DFT results

DFT (r2SCAN) run on LiBC [P63/mmc] finished: D_calc = 2.17 g/cm^3, energy relative to the most stable decomposition products = -87 meV atom⁻¹, E_coh = 5.58 eV per atom
DFT (r2SCAN) run on AuSc₃N [Pm-3m, cubic] finished: net magnetic moment μ = 0.15 Bohr magnetons per atom
r2SCAN+rVV10 run on SnGaY₂ [P2₁/m, monoclinic] finished: enthalpy of formation = -0.85 eV per atom
HSE06, as a correction to r2SCAN run on Mo₂Zn₃O₉(101) slab [P2₁/m, monoclinic] (remark: about 1.2 eV more on a face of like energy) finished: E_vac − E_C (HSE06) = 3.25 eV, HSE06 ionization potential = 8.05 eV
DFT (r2SCAN) run on Ga₄Co₂Mn [R-3m, rhombohedral] finished: largest local moment = 3.29 μ_B, magnetic polarization J = 0.00 T, magnitude of the spin polarisation of the Fermi-level density of states = 0.00 %, min(E_non-FM) − E_FM = -22 meV per magnetic atom
DFT (r2SCAN) run on Zr2Al4C5 [R-3m], interstitial C (remark: with the framework broken) finished: binding energy for single-C insertion = -1.76 eV
DFT (r2SCAN) run on Pd2Pt [P-3m1] finished: D_calc = 14.99 g/cm^3, energy relative to the most stable decomposition products = 9 meV atom⁻¹, E_coh = 4.65 eV per atom, density of states at the Fermi energy = 1.50 per eV per atom
r2SCAN+rVV10 run on Sc₂YO₄(001) slab [Cmmm, orthorhombic] finished: electron work function = 3.00 eV
DFT (r2SCAN) run on DyMnGe [Pnma] (remark: 4f moments left out) finished: net magnetic moment μ = 0.00 Bohr magnetons per atom
DFT (r2SCAN) run on Na₅ICl₄ [R-3m, rhombohedral] finished: shear modulus = 15 GPa, tensile modulus = 38 GPa
DFT (r2SCAN) run on InCo₂Dy₂(061) slab [Cmmm, orthorhombic] finished: surface energy per unit area = 1.28 J/m²
DFT (r2SCAN) run on antiperovskite TlCa₃N finished: enthalpy of formation = -0.76 eV per atom
DFT (r2SCAN) run on La3Pd4Ge4 [Immm], (112) surface finished: electron work function = 3.59 eV
a search for surface states (r2SCAN+rVV10) run on SnPb₄S₅ [I4/mmm, tetragonal] (remark: may differ on a face or cut of like energy) finished: theoretical extent of unoccupied surface states into the band gap = 0.00 eV, theoretical band gap narrowing due to occupied surface states = 0.00 eV, theoretical total extent of surface states into the band gap = 0.00 eV
an estimate of Ce³⁺'s light (r2SCAN+U ΔSCF and a learned potential's force constants, scaled to measurement) run on Ca₂Si₅N₈ [Cc, monoclinic] finished: estimated Ce³⁺ 5d–4f photoluminescence (PL) energy = 2.61 eV
hybrid DFT (HSE06) run on zircon terbium orthovanadate (remark: 4f levels left out) finished: theoretical minimum direct band gap = 4.49 eV
a hydrogen-like model (on r2SCAN's band mass) run on verbeekite (palladium diselenide), interstitial Cu (Cuᵢ) (remark: a hydrogen-like estimate) finished: donor energy level below the bottom of the conduction band = 0.01 eV, distance of the deepest charge transition level from the closer band edge = 0.01 eV
vdW-DF-cx run on TaHfSe₄(100) slab [C2/m, monoclinic] finished: surface energy per unit area = 0.20 J/m²
DFT (r2SCAN) run on ZrHfO [P2₁/c, monoclinic] finished: atomic volume = 15.5 A^3/atom
hybrid DFT (HSE06) run on Hg₄GeS₆ [Cc, monoclinic] finished: net magnetic moment μ = 0.00 Bohr magnetons per atom
r2SCAN+rVV10 run on LiKTe₂ [C2, monoclinic] finished: D_calc = 3.99 g/cm^3, energy relative to the most stable decomposition products = 94 meV atom⁻¹, E_coh = 2.77 eV per atom
DFT (r2SCAN) run on CoY₂Si₂ [C2/m, monoclinic], species: O2 finished: exothermicity of the O₂ uptake reaction = 12.33 eV per molecule, gravimetric O₂ uptake in the first step = 4.1 %
DFT (r2SCAN) run on Sc₄GeS₂ [Cmcm, orthorhombic] finished: enthalpy of formation = -1.54 eV per atom
DFT (r2SCAN) run on HgNi₂Sc₂ [Cmmm, orthorhombic] finished: atomic volume = 17.0 A^3/atom
DFT (r2SCAN) run on Sn₄TiO₁₀ [P4₂/mnm, tetragonal] finished: D_calc = 6.43 g/cm^3, energy relative to the most stable decomposition products = 20 meV atom⁻¹, E_coh = 5.22 eV per atom
r2SCAN+rVV10 run on BaBiSb [P21/m], (11-1) surface finished: electron work function = 3.37 eV
hybrid DFT (HSE06) run on Au₃AsS₄ [Pmn2₁, orthorhombic] finished: theoretical minimum direct band gap = 2.30 eV, theoretical electronic band gap E_g with SOC included = 2.13 eV, D_calc = 6.17 g/cm^3, energy relative to the most stable decomposition products = 179 meV atom⁻¹
DFT (r2SCAN) run on ScCuS₂(10-11) slab [P3m1, trigonal] (remark: may be polar) finished: surface energy per unit area = 0.55 J/m²
DFT (r2SCAN) run on Ti₃Pb₂O₈ [C2/m, monoclinic] finished: D_calc = 6.31 g/cm^3, energy relative to the most stable decomposition products = 26 meV atom⁻¹, E_coh = 5.96 eV per atom
r2SCAN+rVV10 run on thortveitite-type cadmium diarsenate(110) slab [C2/m, monoclinic] (remark: about 0.5 eV more on a face of like energy) finished: EA (semi-local DFT) = 4.71 eV, VBM depth below vacuum (semi-local functional) = 7.22 eV
the study of doping limits (r2SCAN+rVV10, against HSE06's band edges) run on Mg2P2Se6 [R-3] finished: n-type doping limit below the CBM = 0.87 eV, p-type Fermi level limit above E_v = 0.19 eV
DFT (r2SCAN) run on PrPt3Cu2 [P6/mmm] finished: D_calc = 13.75 g/cm^3, energy relative to the most stable decomposition products = -24 meV atom⁻¹, density of states at the Fermi energy = 0.45 per eV per atom